silver aluminum sulfide [P3m1]
functional: r2SCAN+D4
remark: doubtful: it includes the strain energy of another functional's geometry
E_f: -0.9 eV atom⁻¹

MgSiO3 post-perovskite [Cmcm]
functional: rev-vdW-DF2
E_f: -2.8 eV atom⁻¹
measured: MgSiO3 (enstatite, Pbca): formation enthalpy -1548.9 kJ/mol (298 K)

ordered Al0.5In0.5Pt [Cmcm]
functional: r2SCAN+D3(BJ)+SOC
E_f: -0.7 eV atom⁻¹

Hf2Zr2CN3 [P4mm]
functional: PET-OMat-S (machine-learned potential)
E_f: -1.6 eV atom⁻¹

Nb2IrCo3 [R-3m]
functional: DFT-LDA
remark: doubtful: it includes the strain energy of another functional's geometry
E_f: -0.3 eV atom⁻¹

HfNi4Au [F-43m]
functional: OFR2
E_f: -0.5 eV atom⁻¹

In4AlPSb4 [R3m]
functional: optB86b-vdW
remark: doubtful: it includes the strain energy of another functional's geometry
E_f: -0.1 eV atom⁻¹

MnInSn [Pmmm]
functional: PET-OMat-S (machine-learned potential)
E_f: 0.1 eV atom⁻¹

Ir2CoNiCu2Al6 [I4mm]
functional: AM05
E_f: -0.6 eV atom⁻¹

Ag2GaBTe4 [I-4]
functional: DFT (r2SCAN)
E_f: -0.1 eV atom⁻¹

Sn3Se2I2 [C2/m]
functional: r2SCAN+rVV10
E_f: -0.6 eV atom⁻¹

Sn2Ge3Se2Te3 [R3m]
functional: optB88-vdW
remark: doubtful: it includes the strain energy of another functional's geometry
E_f: -0.2 eV atom⁻¹

Ga2AlAsP4 [Amm2]
functional: hybrid DFT (HSE06)
E_f: -0.2 eV atom⁻¹

η-Hf3N2
functional: vdW-DF3-opt1
E_f: -1.7 eV atom⁻¹

Ba2AuO2Br [R-3m]
functional: BLYP
E_f: -2.2 eV atom⁻¹

MgMnCr4Se8 [F-43m]
functional: DFT (PBEsol)
E_f: -0.6 eV atom⁻¹